DFT results

grain-boundary diffusion of Si along the (10-12)[1-210] symmetric tilt boundary of hcp Ru | DFT (PBEsol) (remark: the same calculation in r2SCAN missed its lab check) | E(substitutional Si) − E(most stable Si state there): 0.00 eV | excess energy of the Si_Ru–V_Ru defect complex over the most favorable Si state there: 1.33 eV | relative energy of the Si interstitial or interstitialcy, referenced to the most stable Si state there: 3.04 eV
Si atom migration along the coincidence-matched Ir(111)/TiN(111) heterointerface with N-terminated TiN, commensurate 16:13 interface supercell, rotated 13.9°, TiN strained 0.8%/0.8% | DFT (PBEsol) (remark: the same calculation in r2SCAN missed its lab check; an idealized interface) | E(substitutional Si) − E(most stable Si state there): 0.00 eV | excess energy of the Si_Ir–V_Ir defect complex over the most favorable Si state there: 0.93 eV | relative energy of the Si interstitial or interstitialcy, referenced to the most stable Si state there: 0.07 eV
Si diffusing along a symmetric Σ5 (210)[001] tilt boundary in BCC tungsten | DFT (PBEsol) (remark: the same calculation in r2SCAN missed its lab check) | E(substitutional Si) − E(most stable Si state there): 0.00 eV | relative energy of the Si interstitial or interstitialcy, referenced to the most stable Si state there: 2.13 eV
diffusion of Si within the plane of the Σ3 (111)/[1-10] symmetric tilt GB of FCC Al | r2SCAN meta-GGA (remark: this method missed its lab check) | E(substitutional Si) − E(most stable Si state there): 0.00 eV | excess energy of the Si_Al–V_Al defect complex over the most favorable Si state there: 0.61 eV | relative energy of the Si interstitial or interstitialcy, referenced to the most stable Si state there: 2.40 eV